Simulation summary

CaLaMnNbO6 (Pc, monoclinic), V_{Mn}^{×}
functional: r²SCAN+U
vacancy-induced change in total magnetic moment: 3 μB

(21-34) La3O6Y surface (R-3, rhombohedral)
functional: r²SCAN
E_vac − E_VBM: 4.26 eV

(001) As3GeHf2 surface (P-4m2, tetragonal)
functional: the study of adsorption in HSE06+D4 (starting from r²SCAN's structures)
H adsorption energy (HSE06+D4): -0.52 eV
ΔE_H* − ΔE_N* at the HSE06-D4 level: -1.03 eV

Ag15Ti (P4/mmm, tetragonal)
functional: r²SCAN
net spin moment: 0.00 Bohr magnetons per atom

CaGeMg (Pnma, orthorhombic)
functional: r²SCAN
crystallographic density Dx: 3.29 g/cc
energy relative to competing phases: -94 meV/atom
cohesive energy: 3.22 eV atom⁻¹

Ta4AlGe (I422)
functional: r²SCAN
formation energy from the elements: -0.31 eV atom⁻¹

As2Bi4Se3 (P-3m1, trigonal), Ni_{i}
functional: r²SCAN+rVV10, against HSE06's band edges
donor energy level below the bottom of the conduction band: 0.23 eV
min(ET − EV, EC − ET) for the deepest defect level: 0.23 eV

(001) Ca7Cu16MoS16 surface (C2/m, monoclinic)
functional: r²SCAN
surface formation energy: 0.41 J/m2